## orthorhombic AlGa6La8Tl (Fmm2, #42)
vdW-DF-cx results
remark: doubtful: it includes the strain energy of another functional's geometry
energy relative to the composition-weighted average of La4Ga3Al and La4Ga3Tl in their Pmm2 forms: 1.611 meV/atom